Simulation summary

| Formula | Space group | System | Method | Remark | Result |
|---|---|---|---|---|---|
| bixbyite indium oxide | Ia-3 | Cr_In, C2-symmetric In site, neutral, 3 unpaired electrons | HSE06 (partly with r2SCAN force constants) + T-matrix and Boltzmann transport | the same calculation in r2SCAN missed its lab check; leaves out scattering by the defect's spin or reorientation | critical defect density nc for a 10% loss of lattice thermal conductivity (LTC) at 300 K 3.1e+20 cm⁻³ |
| hexagonal gallium nitride | - | Re_Ga, charge +2, 2 unpaired electrons, no free-carrier scattering, averaged over directions | HSE06 (partly with r2SCAN force constants) + T-matrix and Boltzmann transport | the same calculation in r2SCAN missed its lab check on dopants that give free carriers; the defect's scattering is probably a little low; leaves out scattering by the defect's spin or reorientation; from a small supercell, whose images affect the defect strongly | critical defect density nc for a 10% loss of lattice thermal conductivity (LTC) at 300 K 3.3e+18 cm⁻³; critical defect density nc for a 50% loss of lattice thermal conductivity (LTC) at 300 K 5e+19 cm⁻³ |
| wurtzite aluminum nitride | - | Ru_i, charge +2, no free-carrier scattering, averaged over directions | r2SCAN + T-matrix and Boltzmann transport | this method missed its lab check on dopants that give free carriers; the defect's scattering is probably a little low | critical defect density nc for a 10% loss of lattice thermal conductivity (LTC) at 300 K 3.4e+18 cm⁻³; critical defect density nc for a 50% loss of lattice thermal conductivity (LTC) at 300 K 4.2e+19 cm⁻³ |
| zinc-blende gallium arsenide | - | Co_i, charge +1, 2 unpaired electrons, no free-carrier scattering | PBEsol (partly with r2SCAN force constants) + T-matrix and Boltzmann transport | the same calculation in r2SCAN missed its lab check on dopants that give free carriers; the defect's scattering is probably a little low; leaves out scattering by the defect's spin or reorientation | critical defect density nc for a 10% loss of lattice thermal conductivity (LTC) at 300 K 1.4e+19 cm⁻³; critical defect density nc for a 50% loss of lattice thermal conductivity (LTC) at 300 K 3e+20 cm⁻³ |
| cubic indium phosphide | F-43m | C_i, charge +2, no free-carrier scattering | PBEsol (partly with r2SCAN force constants) + T-matrix and Boltzmann transport | the same calculation in r2SCAN missed its lab check on dopants that give free carriers; the defect's scattering is probably a little low; from a small supercell, whose images affect the defect strongly | critical defect density nc for a 10% loss of lattice thermal conductivity (LTC) at 300 K 4.5e+17 cm⁻³; critical defect density nc for a 50% loss of lattice thermal conductivity (LTC) at 300 K 1.3e+19 cm⁻³ |